amorphous HfO2 slab bearing 6.7 OH per square nanometer of surface, band of the bend of OH bonded to two Hf (mixed with the Hf-O stretch of OH bonded to two Hf; symmetric Hf-O stretch of OH bonded to two Hf; the 6th highest in wavenumber of 7 such; one mode per cell) at the reacting site after the step O-HfCl3* + H2O → O-HfCl2(OH)* + HCl (earlier: HfCl4 binds at O-H and loses Cl as HCl), supercell cross-section 1.2 nm²
functional: r²SCAN+rVV10
remark: one small patch, and a learned potential made the glass; the product may have lower forms
share of the assigned vibration in the band: 45 %

α-cristobalite SiO2(101) with 4.9 single silanols per nm², band of the bend of OH bonded to Si (mixed with the Si-O stretch of OH bonded to Si; motion of the slab's own bonds; 2 modes per cell) at the reacting site before the step O-H* + SiMe3(NMe2) → O-SiMe3* + HNMe2, 1.6 nm² cell
functional: r²SCAN+rVV10
share of the assigned vibration in the band: 60 %

bare Mo(110), band of the wag of CH2 bonded to three Mo (one mode per cell) at the reacting site after the step Me* → CH2* + H* (earlier: Me is adsorbed alone), 1.1 nm² cell
functional: r²SCAN+rVV10
remark: the product may have lower forms
share of the assigned vibration in the band: 80 %

(0001)-oriented β-Si3N4 with 6.0 NH2 and 6.0 NH surface species per nm², band of the twist of NH2 bonded to Ru and Si (mixed with the rock of CH3 bonded to C; 2 modes per cell) at the reacting site after the step Ru(dmbd)(CO)3 → Ru(dmbd)(CO)2* + CO (dmbd = 2,3-dimethylbutadiene), supercell cross-section 1.5 nm²
functional: r²SCAN+rVV10
remark: the product may have lower forms
share of the assigned vibration in the band: 29 %